DFT results

Ca₅BaO₆ in C2/m, on the lattice of BaSr5O6; r2SCAN; calculated E_gap: 3.79 eV